[SevenNet-l3i5 (machine-learned potential)] Ca2ZnNi2 (Immm), -0.8% equibiaxial strain in (100): cell volume per atom = 19.1 A^3/atom
[PET-OMAD-S (machine-learned potential)] Ga2PN (P4/mmm), +2.4% equibiaxial strain in (001): cell volume per atom = 13.7 A^3/atom